{"formula": "amorphous Al2O3 with 7.2 F per nm²", "case": "surface Al atom (bonded to 3 O and F, and to C of the adsorbate; 1.4 Å below the adsorbate-free surface's top heavy atom) beside reacted GaMe3 (split into C2H6Ga (on F) and CH3 (on Al)), coverage 0.90 per nm²", "xc": "r2SCAN on r2SCAN+rVV10 geometries", "remark": "one small patch, and a learned potential made the glass; the surface is metastable, as it has a lower form; other products may be lower", "ground-state QTAIM charge of Al [e]": 2.46, "Q_Bader of Al (final state, incl. core-hole charge) [e]": 2.77}